Within r²SCAN+U, Na5Co2F12 [P1] is found to have a density of 3.25 g/cm³. Within r²SCAN, LiNiGe [Pnma] is found to have a volume of 14.1 Å³ per atom.